We ran HSE on the ScVAu₄(110) surface (P4/mmm) (thickness t = 9.7 Å) and found that its DOS near EF (about ±0.2 eV) is 0.363 states/eV per atom and its highest spin magnetic moment among all atomic sites is 2.643 μB.

When the (11-20) surface of BaPdGe2 (R-3m) (4.3 Å film) is calculated with GGA-PBEsol (remark: doubtful), the DOS near EF (about ±0.2 eV) is 0.536 states/eV per atom.

We ran GGA-PBEsol on the Nb₈Co(100) surface (I4/mmm) (thickness t = 9.6 Å) and found that its DOS near EF (about ±0.2 eV) is 1.294 states/eV per atom, its spin polarization P close to the Fermi level is 3.64 % and its highest spin magnetic moment among all atomic sites is 0.816 μB.

We ran GGA-PBEsol on the (10-10) surface of Hf2Co3Al (P63/mmc) (4.3 Å film) and found that its DOS near EF (about ±0.2 eV) is 1.156 states/eV per atom.

We ran GGA-PBEsol on the SrCaPtAl(11-20) surface (R3m) (thickness t = 12.9 Å) and found that its DOS near EF (about ±0.2 eV) is 0.799 states/eV per atom.

We ran HSE on LaAg₄Al₂ (I4/mmm) and found that its DOS near EF (about ±0.2 eV) is 0.338 states/eV per atom.

We ran HSE on Ti4AuAsN2 (P-6m2) and found that its DOS near EF (about ±0.2 eV) is 0.326 states/eV per atom.

When the Ba₂Sc₂Sb₂P(100) surface (I4/mmm) (thickness t = 9.8 Å) is calculated with r2SCAN+SOC, the DOS near EF (about ±0.2 eV) is 0.744 states/eV per atom.

We ran HSE on the LaCoAl(100) surface (Pbcm) (thickness t = 5.6 Å) and found that its DOS near EF (about ±0.2 eV) is 0.601 states/eV per atom.

When the CaRuSn(100) surface (P4/nmm) (thickness t = 9.0 Å) is calculated with GGA-PBEsol, the DOS near EF (about ±0.2 eV) is 0.711 states/eV per atom.

We ran LDA on the Ca₂Mg₅Y(100) surface (I4/mmm) (thickness t = 8.0 Å) (remark: doubtful) and found that its DOS near EF (about ±0.2 eV) is 0.832 states/eV per atom.

When the ScPdGa(001) surface (Pnma) (thickness t = 7.5 Å) is calculated with SOGGA, the DOS near EF (about ±0.2 eV) is 0.798 states/eV per atom.

We ran HSE on a (010) film of ScZrZn3 (about 13 Å thick (on the ordered crystal's own axes), with Lu for the outermost Sc) and found that its DOS near EF (about ±0.2 eV) is 0.464 states/eV per atom.

We ran LDA on Ta₂MoS₅Se (Cm) and found that its DOS near EF (about ±0.2 eV) is 0.616 states/eV per atom.

We ran BEEF-vdW on the Fe₂NiGa(100) surface (I4/mmm) (thickness t = 6.9 Å) and found that its DOS near EF (about ±0.2 eV) is 0.904 states/eV per atom, its spin polarization P close to the Fermi level is -53.15 % and its highest spin magnetic moment among all atomic sites is 2.638 μB.

When the Y₃IrAg₂(10-10) surface (P-3m1) (thickness t = 12.8 Å) is calculated with vdW-DF3-opt2, the DOS near EF (about ±0.2 eV) is 0.753 states/eV per atom.

We ran HSE on the (110) surface of MgPd2Ga (Fm-3m) (8.7 Å film) and found that its DOS near EF (about ±0.2 eV) is 0.259 states/eV per atom.

When the ScRu₄Sn₆(100) surface (I-42m) (thickness t = 10.2 Å) is calculated with GGA-PBEsol, the DOS near EF (about ±0.2 eV) is 0.648 states/eV per atom.

We ran HSE on Sr₅MgIn₄ (P4/mmm) and found that its DOS near EF (about ±0.2 eV) is 0.463 states/eV per atom.

We ran HSE on the (100) surface of CrB-type ScSi (Cmcm) (9.9 Å film) and found that its DOS near EF (about ±0.2 eV) is 0.561 states/eV per atom.

When a (111) film of YbPb3 (about 8 Å thick) is calculated with HSE, the DOS near EF (about ±0.2 eV) is 0.559 states/eV per atom.

We ran LDA on the Ca₂LaCu(110) surface (P4mm) (thickness t = 7.6 Å) and found that its DOS near EF (about ±0.2 eV) is 1.393 states/eV per atom.

We ran GGA-PBEsol on the SrLa₇(100) surface (Immm) (thickness t = 9.2 Å) and found that its DOS near EF (about ±0.2 eV) is 1.724 states/eV per atom.

When the Cu₂In₂Sb(100) surface (C2/m) (thickness t = 12.9 Å) is calculated with GGA-PBEsol, the DOS near EF (about ±0.2 eV) is 0.459 states/eV per atom.

When a film with its surfaces parallel to the (001) planes of Pt₅Ni₄ (approximately 8 Å thick, {210} in cubic notation) is calculated with MVS, the DOS near EF (about ±0.2 eV) is 1.374 states/eV per atom, the spin polarization P close to the Fermi level is -68.89 % and the highest spin magnetic moment among all atomic sites is 0.961 μB.

We ran BEEF-vdW on the LaRhNiGa₂(100) surface (P4/nmm) (thickness t = 4.3 Å) (remark: doubtful) and found that its DOS near EF (about ±0.2 eV) is 0.526 states/eV per atom.

When Sr₂IrGe (Amm2) is calculated with vdW-DF2, the DOS near EF (about ±0.2 eV) is 0.562 states/eV per atom and the mean carrier speed at the Fermi energy is 4.033 10⁵ m/s.

When the Sr₂Pt₂In(010) surface (C2/c) (thickness t = 8.9 Å) is calculated with GAM, the DOS near EF (about ±0.2 eV) is 0.525 states/eV per atom.

We ran HSE on the Sr₂Ag(101) surface (I4/mcm) (thickness t = 10.5 Å) and found that its DOS near EF (about ±0.2 eV) is 0.763 states/eV per atom.

We ran r²SCAN on the Rh₂B(001) surface (Pnnm) (thickness t = 4.7 Å) and found that its DOS near EF (about ±0.2 eV) is 1.419 states/eV per atom.

We ran r²SCAN on VZrCN (R-3m) and found that its DOS near EF (about ±0.2 eV) is 0.477 states/eV per atom.

We ran LDA on the ScAg₂Zn(001) surface (Cmcm) (thickness t = 6.9 Å) and found that its DOS near EF (about ±0.2 eV) is 1.087 states/eV per atom.